Simulation summary

- ordered Ga0.2Al0.8N (No. 82), (100) face, 13.9 Å thick layer: HSE surface energy 4.32 J/m2
- TaIr (P4/mmm): PET-OMat-S (machine-learned potential) energy of formation -0.59 eV/atom
- VAu (No. 11), (010) face, 4.1 Å thick layer: PBEsol+D3(BJ)-ATM density of states within about 0.2 eV of the Fermi level 0.531 states/eV per atom
- SnGeSe3 (P21/c), sheet, 1 layer: r2SCAN+rVV10 energy of formation -0.28 eV/atom
- ordered Hf0.5Ti0.5VSe4 (No. 12), 2D sheet, number of layers: 1: r²SCAN work function 5.70 eV
- AgZn2AlO4 (No. 121), lead on the aluminum site, substituted fraction x = 1/4: HSE (remark: doubtful: it includes the strain energy of another functional's geometry) substitution energy 7.00 eV
- PdAu2Sn4 (No. 12), (010) face, 6.3 Å thick layer: r²SCAN work function 4.43 eV
- AlInGa10P8As4 (No. 8): SevenNet-0 (machine-learned potential) longitudinal speed of sound in a polycrystal 4.993 km/s, transverse speed of sound in a polycrystal 2.600 km/s, elastic Debye temperature 308.5 K
- Zr5Sb3S (No. 162), neutral sulfur vacancy, 54-atom supercell, referenced to the pure elements: r2SCAN+rVV10 defect formation energy 2.51 eV
- Y8O3N (No. 21): SevenNet-0 (machine-learned potential) volume 20.3 Å³/atom
- Sr2CaI6 (No. 12): rVV10 volume 43.4 Å³/atom
- ordered Ta0.5Nb0.5W2 (No. 164): MACE-MPA-0 (machine-learned potential) elastic constant C44 139.2 GPa, Poisson's ratio (Hill average) 0.340, longitudinal speed of sound in a polycrystal 5.355 km/s, transverse speed of sound in a polycrystal 2.635 km/s, elastic Debye temperature 344.7 K
- Cu2NiAu3Ag3In6 (R3): PET-OMat-S (machine-learned potential) bulk modulus 77 GPa
- kotulskite (palladium monotelluride) (No. 194), tantalum on the palladium site, substituted fraction x = 1/16: PET-OMat-S (machine-learned potential) substitution energy 0.85 eV
- ordered Cs0.5K0.5NaTe (No. 164), (10-10) face, 9.3 Å thick layer: r²SCAN electron affinity 2.35 eV
- InGa2AlO6 (R-3), (11-20) surface, 7.8 Å film: DFT-LDA (remark: doubtful: it includes the strain energy of another functional's geometry) surface energy 1.77 J/m2
- Ba2CaRuO6 (No. 87), sulfur on the oxygen site (site 1 of 2), doped with 16.7% sulfur: HISS (remark: not the ground state) density of states within about 0.4 eV of the Fermi level 0.020 states/eV per atom, net spin moment of the cell 2 μB, largest spin moment on one atom 1.135 μB
- ruthenium trioxide (No. 182), phosphorus on the oxygen site, substituted fraction x = 1/18: HSE density of states within about 0.4 eV of the Fermi level 0.287 states/eV per atom
- ScCr2W3 (No. 8): HSE calculated band gap 0.00 eV
- Ag2SnS2Te (No. 36), (100) face, 18.4 Å thick layer: GGA-PBEsol electron affinity 4.44 eV
- SnTe2 (P-3m1), neutral Sn-on-Te antisite, 27-atom cell, Te-rich: DFT-LDA defect formation energy 0.86 eV
- orthorhombic cadmium diphosphide, iridium on the cadmium site, substituted fraction x = 1/16: PET-OMat-S+D3(BJ) (machine-learned potential) substitution energy 0.37 eV
- SmTlSe2 (No. 166): HSE volume 30.4 Å³/atom
- Bi3TaO7 (No. 20), tungsten on the tantalum site, substituted fraction x = 1/4: HSE (remark: doubtful: differences from other cells or methods may come from unequal k-meshes, smearings or other settings) largest spin moment on one atom 0.446 μB
- Hf3Zr3AuSb2 (No. 157), lead on the antimony site, substituted fraction x = 1/6: PET-OMat-S (machine-learned potential) substitution energy 1.27 eV
- Co5Pt4Ni4 (No. 87), (101) face, 10.2 Å thick layer: GGA-PBEsol net moment 1.03 μB/atom
- ordered Sn0.5Ge2Si0.5N4 (No. 216), neutral tin-on-germanium antisite, 28-atom supercell, referenced to the pure elements: vdW-DF-C09 (remark: doubtful: it includes the strain energy of another functional's geometry) defect formation energy 1.46 eV
- Mo2V2S7Se (P1): MS-PBEl density of states within about 0.4 eV of the Fermi level 0.506 states/eV per atom
- Ti5ReMo2 (No. 25): HSEsol calculated band gap 0.00 eV
- Rh3Sn4 (No. 166), cobalt on the rhodium site (next to 2 Rh and 6 Sn), substituted fraction x = 1/12: MACE-MPA-0 (machine-learned potential) substitution energy 1.02 eV
- tricalcium silicate (No. 186), neutral silicon vacancy, 36-atom supercell, referenced to the pure elements: r2SCAN+D3(BJ)-ATM defect formation energy 14.73 eV
- SrCaPtAu (No. 216): r²SCAN volume 24.2 Å³/atom